Computed values

crystal & symmetry & functional & result \\
\hline
CsRbThSnS$_4$ & P2/m, #10 & DFT (PBEsol) & Voigt–Reuss–Hill shear modulus 21.88 GPa; E$_{Hill}$ 55.72 GPa; ν$_{VRH}$ 0.273; aggregate compressional wave velocity V$_P$ 3.792 km s⁻¹; transverse acoustic velocity v$_T$ in polycrystalline form 2.118 km s⁻¹ \\
Hf-Ta-In compound Hf$_3$TaIn$_8$ & I4/mmm, #139 & MACE-MPA-0 (machine-learned potential) & Voigt–Reuss–Hill shear modulus 27.13 GPa; E$_{Hill}$ 73.41 GPa; ω$_{max}$(Γ) of the simulation cell 163.6 cm-1; enthalpy of mixing ΔH$_{mix}$ from the P4/mmm end members HfIn$_2$ and TaIn$_2$ 4.756 meV per atom; ν$_{VRH}$ 0.353; aggregate compressional wave velocity V$_P$ 3.483 km s⁻¹ \\